DFT results

initially bare β-Si$_{3}$N$_{4}$(10$\bar{1}$0) surface at an adsorbed H coverage of 13.6 nm⁻², surface area of 1.32 nm² per cell
functional: rev-vdW-DF2//r2SCAN+rVV10
remark: a rebuilt layer, which a real surface needn't reach
shift of the vacuum level from the unmodified surface, relative to the potential deep in the slab: -1.68 eV

anatase TiO$_{2}$(001) with 1.6 HCl per nm² adsorbed on the clean surface, surface area of 1.28 nm² per cell
functional: HSE06//r2SCAN+rVV10
remark: a rebuilt layer, which a real surface needn't reach; the starting surface has a lower form
E$_{HOMO}$ of the slab's top half (vs. vacuum level): -8.74 eV
lowest unoccupied state in the upper half of the slab, referenced to the vacuum level: -5.03 eV

H adsorbed on clean Ru(10$\bar{1}$0), coverage 1.1 nm⁻², reaction H(g) → H(surface), surface area of 0.92 nm² per cell
functional: RPBE//r2SCAN+rVV10
remark: r2SCAN+rVV10 missed its lab check; r2SCAN+rVV10's magnetism here may be an artefact
mean energy of reaction for building up this coverage from zero: -2.71 eV

Cu (Fm-3m), solute Pb on the (111) surface, unreconstructed, with the A step (close-packed, with a square microfacet), on the vicinal (557) surface with terraces 12.4 Å wide, one Pb per 7.6 Å of step, relative to Pb in place of a top-layer Cu atom in the terrace's middle
functional: RPBE on rescaled PBEsol geometries
remark: not checked against measurements; sensitive to the k-mesh
relative energy of the solute on a step-edge Cu lattice site: -0.30 eV
substitutional site energy at a surface-layer Cu position at the step bottom: 0.38 eV
energy of the adatom site at the step, with the extra Cu atom at its bulk chemical potential: -0.24 eV
terrace adatom site energy E$_{site}$ (bulk reference for the extra host Cu atom): 0.25 eV

substitutional Mg on the Ti site in amorphous Ti$_{38}$B$_{25}$N$_{37}$, site-averaged
functional: DFT-r2SCAN
remark: not checked against measurements; a learned potential made the glass
substitution energy with bulk Mg and bulk Ti as reference states: 1.48 eV

amorphous In-Ga-Zn oxide (In:Ga:Zn = 2:1:2), O atom (bonded to 2 In, 1 Ga and 1 Zn; 2.79 Å from the defect) at an O vacancy holding two H (charge 0; as two H on metals; the missing O was bonded to 2 In and 1 Zn; nearest metals Zn at 2.0 Å, In at 2.1 Å, Zn at 2.9 Å, In at 3.1 Å and Zn at 3.4 Å)
functional: LAK on r2SCAN geometries
remark: such values missed their lab check; a learned potential made the glass; includes a lasting rearrangement of the glass
nuclear quadrupole coupling constant C_Q of ¹⁷O: -2.02 MHz

amorphous indium gallium zinc oxide with an atomic ratio of In:Ga:Zn = 1:2:1, Zn atom (bonded to 5 O; 3.97 Å from the defect) at an O vacancy (charge 0; the missing O was bonded to 1 In and 2 Ga; nearest metals Ga at 1.6 Å, In at 1.9 Å, Ga at 2.4 Å, Zn at 2.8 Å and In at 3.6 Å)
functional: HSE06 on r2SCAN geometries
remark: such values missed their lab check; a learned potential made the glass
⁶⁷Zn NMR quadrupolar coupling parameter C_Q: 12.0 MHz

cubic SrTiO3 (Pm-3m), interstitial W
functional: DD-RSH-CAM
remark: a lower state may be missing; spin-orbit coupling matters here, and is left out; less sure for a partly filled d or f shell; this method missed its lab check
(+/4+) defect level above the top of the valence band: 3.48 eV
(+/4+) defect level below the bottom of the conduction band: 0.79 eV

clean InP(110) surface, Cl atom (bonded to Mo; Cl-Mo 2.42 Å) of intact adsorbed MoO2Cl2, surface concentration Γ = 0.68 nm⁻²
functional: r2SCAN ΔSCF on r2SCAN+rVV10 geometries
remark: its lab check passed, but had no case like this; less sure, as electrons probably drifted into a level that the hole pulls down
binding energy E$_{b}$ of the chlorine 2p3/2 level with respect to the vacuum level of the surface without adsorbates (calibrated to one measured line): 203.09 eV

amorphous indium gallium zinc oxide with an atomic ratio of In:Ga:Zn = 10:1:1, O atom (bonded to 3 Ga and 1 Zn; to 2 Ga and 1 Zn without the defect; 2.70 Å from the defect) at interstitial H (charge -1; as a hydroxyl; nearest metals Zn at 2.5 Å, In at 2.6 Å, In at 2.8 Å, In at 2.9 Å and In at 3.3 Å)
functional: DFT-r2SCAN
remark: not checked against measurements; a learned potential made the glass; it may ionize in a larger cell; metals trap two of the electrons, and in HSE06 such forms are almost never as stable as charge +1; without the cell's charged background, about 0.2 eV higher per unit of positive charge; with the core hole its sign may differ
O 1s binding energy shift without final-state effects, relative to the O average in the defect-free film: -0.22 eV
ΔE$_{B}$(O 1s, initial state) with respect to the same site in the defect-free cell: -0.52 eV

gaseous Hf(NH2)4
functional: ωB97X-D3(BJ)
dipole moment: 0.00 D

hafnon (HfSiO$_{4}$), Si–Si complex (Si$_\text{Hf}$–Si$_\text{Hf}$), charge +3, spin 3/2, about C1 symmetry, nucleus: Si with 4 O at 1.60 to 1.67 Å, part of the defect, 4.03 Å from the atom with the most spin
functional: DD-PBE0 on HSE06 geometries
remark: the isotropic part lacks core polarization
²⁹Si isotropic hf coupling (A$_{xx}$ + A$_{yy}$ + A$_{zz}$)/3: 0.09 MHz
anisotropic ²⁹Si hyperfine constant b (A∥ = a + 2b): -0.18 MHz

amorphous indium gallium zinc oxide with an atomic ratio of In:Ga:Zn = 2:3:1, In atom (with a share of the trapped electrons; neighbours O at 2.17, 2.21, 2.22, 2.23 and 2.30 Å; nearest metal Ga at 2.84 Å; 1.88 Å from the defect) at an O vacancy (charge 0; the missing O was bonded to 1 In and 2 Ga; nearest metals Ga at 1.5 Å, In at 1.9 Å, Ga at 2.4 Å, Ga at 3.3 Å and Ga at 3.7 Å)
functional: r2SCAN ΔSCF
remark: not checked against measurements; a learned potential made the glass
ΔE$_{B}$(In 3d) with respect to the pristine-film In average: -0.43 eV

the reaction Al(CH3)F* → AlF* + CH3* on Al/Ru-terminated RuAl(110)
functional: harmonic transition-state theory on optB88-vdW//rev-vdW-DF2
remark: the same calculation in rev-vdW-DF2 missed its lab check on barriers; no saddle, as the path falls straight to the products
log10 of the rate constant of the forward reaction in s⁻¹ at 200 °C: 12.2
log10 of the rate constant of the forward reaction in s⁻¹ at 300 °C: 12.2
log10 of the rate constant of the forward reaction in s⁻¹ at 400 °C: 12.2
log10 of the backward rate constant in site⁻¹ s⁻¹ at 300 °C and unit coverages: 11.0

Ir(CH$_{2}$CHCH$_{2}$)$_{3}$* dissociation to Ir(CH$_{2}$CHCH$_{2}$)$_{2}$(CH$_{2}$CHCH)* + H* on NH/Ir(111) with 3.7 NH species/nm², in-plane cell area 1.61 nm²
functional: optB88-vdW//rev-vdW-DF2
remark: the same calculation in rev-vdW-DF2 missed its lab check on clean surfaces' barriers; counts from the reactant's rearranged layer; the top may be too high, as its layer is in a higher form than the reactant's; the search may have missed a lower arrangement of the layer; the barrier may be far too high, as the top wasn't joined to the reactant; the barrier may be too low, as DFT didn't follow the whole path; any barrier to entering the layer is left out; no saddle, as the path falls straight to the products
E$_{a}$,app along the proposed path (gas-phase reactant as reference): 0.00 eV

Al(CH$_{3}$)$_{3}$ adsorbed on Al/Ni-terminated NiAl(110) precovered with 1.2 dmap per nm², 1.64 nm² cell, dmap: 1-dimethylamino-2-propoxide
functional: optB88-vdW//rev-vdW-DF2
remark: the same calculation in rev-vdW-DF2 missed its lab check on clean surfaces; the layer rearranges into a lower form than its reference; the search may have missed a lower arrangement of the layer; the clean surface's cell may differ in width; it binds differently on the clean surface
adsorption energy difference from the bare surface (positive if weaker): -0.21 eV

interstitial Si near the interface of SiO2 on Si3N4, 2.3 Å into the amorphous Si3N4 from interface 1, bonded to 2 N at charge +2, bonded to 1 N + 3 Si at charge -2, Fermi level at the VBM of amorphous Si3N4, against Si
functional: DFT-r2SCAN
remark: one site in one model; its rebonding leaves an atom further out short of a bond; not converged with the cell's size; not checked against measurements
formation energy (q = +2): 0.32 eV

ZnTe, Pt at the Zn position (Pt$_\text{Zn}$)
functional: DD-RSH-CAM
most positive thermodynamically stable charge state: 1 e
lowest stable net charge: -2 e

zinc-blende Si$_{0.5}$Ge$_{0.5}$, Tc at the Si position (Tc$_\text{Si}$), ordered phase of the alloy, minimum-energy defect configuration at each q
functional: DFT-HSE06
remark: not checked against measurements
diagonal component of the isotropic elastic dipole tensor, P$_{11}$ = P$_{22}$ = P$_{33}$ (charge state -1, E$_{F}$ at VBM, positive for lattice expansion): 1.0 eV

gas-phase proton-transfer reaction In(CH$_{3}$O)(CH$_{3}$)$_{2}$ + CH$_{3}$OH → In(CH$_{3}$O)$_{2}$(CH$_{3}$) + CH$_{4}$
functional: PBE0-D3(BJ)//ωB97X-D3(BJ)
H(products) − H(reactants) at 298 K: -42.6 kJ mol⁻¹

TS3 for NH$_{3}$-assisted Si–N hydrolysis of Si(OH)$_{2}$F-NHSiH$_{3}$ (Si3N4 cluster model) in water, 3 further explicit waters, etchant at 1 mol/L, associative path; at this point: Si-N breaks
functional: ωB97M-V/SMD//B3LYP-D4
WBI of the Si–N bond to the leaving group: 0.22
intrinsic atomic orbital (IAO) charge on the Si center: 1.92 e
leaving-nitrogen IAO charge: -0.98 e

bixbyite Y$_{2}$O$_{3}$ exposing an adsorbate-free (111) plane, surface Y atom (bonded to 5 O, and to O of the adsorbate; 1.0 Å below the adsorbate-free surface's top heavy atom) beside intact adsorbed MoO2Cl2, surface concentration Γ = 0.52 nm⁻²
functional: HSE06 ΔSCF on r2SCAN+rVV10 geometries
remark: its lab check passed, but had no case like this; partly dissociated, with a bond stretched by over 18%; its calibration, in a metal, may not carry over; at best metastable, as a reacted form is lower; less sure for a transition metal in a compound
binding energy E$_{b}$ of the yttrium 3d5/2 level with respect to the vacuum level of the surface without adsorbates (calibrated to one measured line): 161.38 eV

AlN, B–Sc complex (B$_\text{Al}$–Sc$_\text{Al}$), charge +1, spin 1/2, about Cs symmetry, nucleus: N with 4 Al at 1.87 to 1.90 Å, 2.91 Å from the atom with the most spin, mean of 2 alike
functional: r2SCAN on HSE06 geometries
remark: in a test radical the isotropic part was over 25% off the all-electron value
a$_{iso}$(¹⁴N): 4.39 MHz
¹⁴N anisotropic hyperfine constant b (A∥ = a + 2b): 2.76 MHz

the third intermediate in the aqueous cleavage of the Si-O bond of Si(OSiH3)2F-OSiH3 (a cluster model of SiO2) by acid hydrolysis with H3O⁺, 3 further explicit waters, etchant at 1 mol/L, associative path; at this point: adduct
functional: ωB97M-V/SMD//B3LYP-D4
WBI of the Si–O bond to the leaving group: 0.33
intrinsic atomic orbital (IAO) charge on the Si center: 1.94 e
leaving-oxygen IAO charge: -0.83 e

B-Nb$_{2}$O$_{5}$, Ar interstitial defect (Ar$_\text{i}$), Δμ$_{i}$ = 0 for all elements, relative to the elemental phases
functional: DFT-HSE06
remark: a lower state may be missing; the guest may have taken a host atom's site; not checked against measurements
defect formation energy of the +3 charge state for E$_{F}$ at the valence band edge: -0.75 eV

GaN, Fe–In complex (Fe$_\text{Ga}$–In$_\text{Ga}$), charge 0, spin 5/2, about Cs symmetry, nucleus: Ga with 4 N at 1.94 to 1.95 Å, 3.24 Å from the atom with the most spin, mean of 2 alike
functional: r2SCAN on HSE06 geometries
⁶⁹Ga quadrupole coupling constant: -3.88 MHz
net spin within the atom's Voronoi cell: 0.010 electrons

Al$_{7}$BN$_{8}$ (Cm), Ar interstitial defect (Ar$_\text{i}$), ordered alloy
functional: DFT-HSE06
remark: the carriers may be the host's own; a lower state may be missing; a charge may not be stable; this method missed its lab check
most positive thermodynamically stable charge state: 4 e

hexagonal La2O3 (P-3m1), Al on La's site next to Ge on La's site, in its lowest form at each charge
functional: DFT-r2SCAN
remark: depends on the cell's size; not checked against measurements
charge-state -3 relaxation volume, Fermi level pinned to the valence band edge: 8.6 Å3
charge-state -3 relaxation volume, Fermi level pinned to the conduction band edge: 7.7 Å3
rate of change of the formation energy with equibiaxial tensile strain in (001), charge -3, Fermi level at the top of the valence band: -167 meV/%
minimum ∂E$_{form}$/∂ε over orientations, uniaxial tension along [100] with lateral relaxation, charge state -3, Fermi level at E$_{v}$: -97 meV/%
maximum strain derivative of the defect formation energy over orientations, uniaxial tension along [100], charge state -3, Fermi level at the VBM: 2 meV/%

surface step HfBr* + H* → Hf* + HBr* on the Hf/N-terminated HfN(100) surface
functional: RPBE//rev-vdW-DF2
remark: freeing the products takes more than this barrier; probably too high; only an estimate, as no saddle converged; a reactant or product has no intact minimum
E$_{TS}$ − E$_{IS}$, with the reactants adsorbed separately as the initial state: 3.13 eV

slab model of the monoclinic HfO$_{2}$ ($\bar{1}$11) surface (P21/c, free-standing, 6 cation layers), 2 Hf of the second cation layer replaced by In, with 1 O vacancy, per 44 Å² cell, no adsorbates
functional: r2SCAN+rVV10
remark: not checked against measurements; includes a move of the O vacancy to the surface
min. V_O–In spacing: 4.70 Å
average change in host bond vectors far from the dopant sites: 0.05 Å

prereaction complex for the insertion RuCl2(CO)3(g) + SiCl2(g) → Ru(SiCl3)Cl(CO)3(g), calculated as a singlet
functional: ωB97X-D3(BJ)
Ru-Cl bond length (bond that breaks during the reaction): 2.43 Å
Ru-Cl Mayer bond order (bond broken by the reaction): 0.59
separation of the ruthenium and silicon atoms between which the reaction forms a bond: 3.32 Å
Mayer bond order (MBO) of the Ru–Si bond created during the reaction: 0.00
separation of the silicon and chlorine atoms between which the reaction forms a bond: 2.34 Å
Mayer bond order (MBO) of the Si–Cl bond created during the reaction: 0.64

HfO$_{2}$:N in the monoclinic P21/c phase, N on 3.12% of the anion sublattice, compensating V_O on 1.56% of sites, Hf$_{32}$O$_{61}$N$_{2}$ supercell in its lowest-energy orientation, clamped to the -2% biaxially strained (111) plane of the polar phase
functional: r2SCAN+rVV10
remark: the monoclinic phase is strongly distorted
average length of bonds to O: 2.114 Å